Computed values

formula  space group  case  functional  remark  result
Cu(HSeO3)2  P2_1/c, #14  temp. 300 K  r²SCAN+rVV10  -  median lifetime of phonons carrying heat along the best-conducting direction 6.2 ps
AuInGa2  P2_1/m, #11  -  DFT-r2SCAN  -  EFG tensor eigenvalue Vzz for Au 14.2 ×10²¹ V/m²; quadrupole asymmetry parameter for gold 0.49; magnitude of e²qQ/h at the Au site 188 MHz; position of the highest-frequency peak in the gold NQR spectrum 97.8 MHz
Pd12PtSn3  P4/mmm  -  DFT-r2SCAN  -  EFG tensor eigenvalue Vzz for Pt -5.37 ×10²¹ V/m²; quadrupole asymmetry parameter for platinum 0.00
Sc3IrO  R-3c  193Ir Mössbauer spectrum  DFT-r2SCAN  -  electric quadrupole splitting at the iridium nucleus -4.77 mm/s; EFG tensor eigenvalue Vzz for Ir -30.9 ×10²¹ V/m²; quadrupole asymmetry parameter for iridium 0.00
Al4B6O15  R3  interstitial B  DD-RSH-CAM  further charges may be stable  (2-/1-) level relative to the valence band maximum 9.20 eV; (2-/1-) level's depth below the conduction band minimum 1.23 eV; (3-/2-) level relative to the valence band maximum 9.29 eV; (3-/2-) level's depth below the conduction band minimum 1.15 eV
La3ONS2  C2/m, #12  P_S, 4i, frac. coords. 0.37 0 0.52, growth conditions minimizing the defect's E_form  r²SCAN with HSE06 band edges  -  E_form (EF at midgap) 1.24 eV
Y5PtZn4  P4/mmm, #123  -  DFT-r2SCAN  -  EFG tensor eigenvalue Vzz for Pt -6.70 ×10²¹ V/m²; quadrupole asymmetry parameter for platinum 0.00
Ba5As3  P6_3/mcm, #193  -  r²SCAN+rVV10  -  magnetic moment 0.00 μB per atom